DFT results

oxygen vacancy (V_O) close to the interface between amorphous Al2O3 and amorphous In3GaZn2O8, z = 3.9 Å into a-In3GaZn2O8 (z = 0 at interface 1), bonding neighbors: 1 Ga, 2 In, 1 Zn; HSE (remark: one site in one model; a metastable level; the glass itself may hold the carrier; not converged with the cell's size; a charge may be bound only by the small cell; this method missed its lab check); E_t − E_v (+1/0), a-In3GaZn2O8 2.14 eV; trap depth below the conduction band of amorphous In3GaZn2O8, +1/0 transition 0.12 eV; E_t − E_v (+1/0), a-Al2O3 2.00 eV; trap depth below the conduction band of amorphous Al2O3, +1/0 transition 3.44 eV
an In vacancy with added 2 H near the interface of amorphous HfO2 on amorphous In3GaZn2O8, 3.2 Å into the amorphous In3GaZn2O8 from interface 1; HSE (remark: one site in one model; a metastable level; the glass itself may hold the carrier; the passivant doesn't stay bonded at the defect; this method missed its lab check); E_t − E_v (+1/0), a-In3GaZn2O8 1.26 eV